Formula & Space group & Theory & Electron effective mass [m_e] \\
\hline
Ag$_4$Sr$_2$TeS$_3$ & Amm2, orthorhombic & r2SCAN & 0.18 \\